zinc-blende copper monochloride | HSE06+D3(BJ) | computed lowest direct bandgap 2.340 eV [lab value: band gap = 3.4 eV (sphalerite, 4.2 K, direct)]
hexagonal barium diiodide | PBE+D3(BJ) | computed lowest direct bandgap 2.952 eV